When Ag1 Ru3 Ti4 (Fmmm) is calculated with PET-OMat-S (machine-learned potential), the bulk modulus B is 177 GPa.

We ran PBEsol on Ge1 O7 Si1 Y2 (P4_3) and found that its average ε∞ is 3.643, its direction-averaged n(0) is 1.909 and its refractive index difference ne − no is -0.017.